We ran DFT-PBE on the (11-20) facet of Ge<sub>2</sub>SiC (P3m1, No. 156) (d<sub>slab</sub> = 9.0 Å) (remark: doubtful) and found that its mean density of states in a window of roughly ±0.2 eV centred on E<sub>F</sub> is 0.087 states/eV per atom.

When the (001) facet of CoNiSi<sub>2</sub> (P2<sub>1</sub>, No. 4) (d<sub>slab</sub> = 13.3 Å) is calculated with DFT-PBEsol, the mean density of states in a window of roughly ±0.2 eV centred on E<sub>F</sub> is 0.480 states/eV per atom.